Computed values

Formula	Case	Functional	Remark	Charge state stable throughout the band gap of amorphous InGaZn4O7 [e]
Sn_Zn defect near the interface between amorphous Al2O3 and the amorphous InGaZn4O7 beneath it	layer: amorphous InGaZn4O7, distance from interface 2: 7.0 Å, bonded atoms: 4 O	r²SCAN	one site in one model; shallow levels aren't counted	2